Mn3SeS2 (space group Imm2) by r2SCAN+rVV10 -> formation energy from the elements -1.03 eV/atom
Tl2Ni3S2 (space group R-3m) by r²SCAN -> volume 17.3 Å³ per atom
Sn2Ta (space group Fddd) by r²SCAN -> magnetization M 0.00 μ_B/atom
Ga4CoV6 (space group P4/mmm) by LDA -> volume 13.3 Å³ per atom
Be2CuLi (space group Fm-3m) by GGA-PBEsol -> mass density 3.82 g/cm^3, DOS at the Fermi level 0.27 per eV per atom
RbClF (space group I4/mmm) by r²SCAN -> mass density 3.13 g/cm^3, E_compound − E_competing phases -21 meV per atom, cohesive energy E_c 2.98 eV/atom
BiLa2Te (space group R-3m) by r²SCAN -> computed energy gap 0.00 eV
GeI3F (space group R3m) by r²SCAN -> high-frequency relative permittivity 3.64
NbO2I (space group P2_1/m) by a calculation of effective masses (r2SCAN on HSE06+D3's structure, without spin-orbit coupling) -> avg. m_h* 0.88 m_0, electron density-of-states effective mass 0.91 m_0, electron effective mass in the lightest direction 0.45 m_0, electron effective mass in the heaviest direction 2.68 m_0, energy separation to the next conduction band at the CBM 0.29 eV, DOS effective mass m_d* for holes 1.65 m_0
WSnO4 (space group C2/c) by r²SCAN -> computed E_P at the smallest direct gap 2.28 eV
Ir2CaSiP (space group I4mm) by GGA-PBEsol -> formation energy from the elements -0.94 eV/atom
AlInTe3 (space group Cc) by DD-r2SCANH with spin-orbit coupling -> computed energy gap 1.82 eV